Relaxed structures from a DFT study of the reaction C2H4(g) → C2H4* (addition to dangling bonds; one C atom bonds to each site) at two top atoms that face each other across a trough (bare C and bare C) on otherwise H-covered diamond(110)

They can include metastable forms and reference structures, such as a clean host or a free molecule. Learned potentials proposed many of the starting structures, and made any amorphous part.

A slab (C96H46), relaxed in r2SCAN+rVV10 with the first 48 atoms held:
142
Lattice="10.0618 0 0 0 10.6722 0 0 0 20" pbc="T T F"
H 0 0.266 6
H 2.515 0.266 6
H 5.031 0.266 6
H 7.546 0.266 6
H 1.258 2.402 6
H 3.773 2.402 6
H 6.289 2.402 6
H 8.804 2.402 6
H 0 3.823 6
H 2.515 3.823 6
H 5.031 3.823 6
H 7.546 3.823 6
H 1.258 5.96 6
H 3.773 5.96 6
H 6.289 5.96 6
H 8.804 5.96 6
H 0 7.381 6
H 2.515 7.381 6
H 5.031 7.381 6
H 7.546 7.381 6
H 1.258 9.517 6
H 3.773 9.517 6
H 6.289 9.517 6
H 8.804 9.517 6
C 0 0.889 6.882
C 2.515 0.889 6.882
C 5.031 0.889 6.882
C 7.546 0.889 6.882
C 1.258 1.779 6.882
C 3.773 1.779 6.882
C 6.289 1.779 6.882
C 8.804 1.779 6.882
C 0 4.447 6.882
C 2.515 4.447 6.882
C 5.031 4.447 6.882
C 7.546 4.447 6.882
C 1.258 5.336 6.882
C 3.773 5.336 6.882
C 6.289 5.336 6.882
C 8.804 5.336 6.882
C 0 8.004 6.882
C 2.515 8.004 6.882
C 5.031 8.004 6.882
C 7.546 8.004 6.882
C 1.258 8.893 6.882
C 3.773 8.893 6.882
C 6.289 8.893 6.882
C 8.804 8.893 6.882
C 0 -0.001 8.128
C 2.516 -0.001 8.127
C 5.031 -0.001 8.127
C 1.258 2.669 8.126
C 3.773 2.67 8.126
C 6.289 2.67 8.126
C 8.804 2.669 8.126
C 0 3.556 8.126
C 2.514 3.556 8.124
C 5.032 3.553 8.113
C 7.547 3.556 8.126
C 1.257 6.227 8.125
C 3.772 6.229 8.113
C 6.29 6.227 8.124
C 8.804 6.227 8.126
C 0 7.114 8.126
C 2.515 7.113 8.126
C 5.031 7.113 8.126
C 7.546 7.114 8.126
C 1.259 9.784 8.127
C 3.773 9.784 8.127
C 6.288 9.784 8.127
C 8.804 9.784 8.128
C 7.546 10.671 8.127
C 0.001 0.894 9.391
C 2.516 0.895 9.392
C 5.031 0.896 9.392
C 7.546 0.894 9.391
C 1.26 1.78 9.392
C 3.773 1.778 9.389
C 6.288 1.777 9.389
C 8.804 1.777 9.389
C 0 4.449 9.386
C 2.514 4.448 9.381
C 5.032 4.457 9.379
C 7.547 4.45 9.385
C 1.257 5.333 9.385
C 3.773 5.326 9.379
C 6.29 5.335 9.381
C 8.804 5.334 9.386
C 0 8.006 9.389
C 2.516 8.006 9.388
C 5.031 8.005 9.389
C 7.545 8.003 9.392
C 1.258 8.889 9.391
C 3.773 8.887 9.393
C 6.288 8.888 9.392
C 8.803 8.889 9.391
C 5.027 3.519 10.535
C 3.777 6.264 10.534
C 1.262 2.695 10.624
C 3.781 2.718 10.636
C 6.278 2.715 10.635
C 8.802 2.688 10.619
C -0.001 3.541 10.62
C 7.549 3.549 10.621
C 2.517 3.558 10.621
C 1.255 6.234 10.621
C 6.287 6.225 10.621
C 8.805 6.242 10.62
C 0.002 7.095 10.619
C 2.526 7.068 10.635
C 5.023 7.065 10.636
C 7.542 7.088 10.624
C 1.259 9.801 10.622
C 3.773 9.801 10.621
C 6.287 9.8 10.621
C 8.804 9.801 10.622
C 0 10.654 10.622
C 2.517 10.655 10.621
C 5.031 10.654 10.621
C 7.545 10.654 10.622
H 0.001 0.579 11.537
H 2.519 0.581 11.536
H 5.03 0.579 11.537
H 7.543 0.581 11.537
H 1.264 2.099 11.541
H 8.802 2.092 11.535
H 7.56 4.149 11.532
H 10.057 4.139 11.534
H 2.539 4.186 11.517
H 1.244 5.633 11.532
H 6.265 5.596 11.517
H 8.809 5.644 11.534
H 0.002 7.691 11.535
H 2.547 7.666 11.55
H 7.54 7.684 11.541
H 1.261 9.202 11.537
H 3.774 9.204 11.537
H 6.286 9.202 11.536
H 8.803 9.204 11.537
H 3.799 2.122 11.552
H 6.258 2.118 11.55
H 5.005 7.662 11.551
